DFT results

With r²SCAN, we obtain for Cu4 Pd7 Pt1 (P-1) a calculated Eg of 0.00 eV.

Calculations on KCu2MoCl8 (P-1) with r2SCAN+U+rVV10 yield a calculated Eg of 0.23 eV.

With r2SCAN+rVV10 shifted to the HSE06 gap, we obtain for C8H14N4O (P-1) a refractive index at 589 nm in a direction 43° from the a axis of 1.52, a refractive index at 589 nm in a direction 48° from the a axis of 1.70 and a real part of the refractive index at 589 nm with the electric field 24° off the b axis of 1.96.

Calculations on Ce5 N6 Sm1 (C2/m) with r²SCAN yield a M_tot (excl. Sm 4f) of 3.28 μB per formula unit, a magnetization excluding the Sm 4f moments of 0.20 T and a degree of spin polarisation at the Fermi energy in per cent (samarium 4f moments omitted) of 70.